PBEsol on r2SCAN+rVV10 geometries gives Ti- and O-deficient BaTiO3 perovskite (1 V_Ti and 2 V_O in 8 formula units) (most stable configuration found, fully relaxed, monoclinic Cm, pseudocubic a ≤ b ≤ c) (remark: this method missed its lab check) an electronic contribution to the permittivity along a of 5.45, an ε_∞ along b of 5.45 and an optical permittivity ε_∞ along c of 5.21.